Calculated properties

With revTPSS, we obtain for PdRuGeSi in P4mm, #99 a density of electronic states g(E) within roughly 0.2 eV on either side of the Fermi level of 0.361 states/eV per atom and an average v_F of 4.331 10⁵ m/s.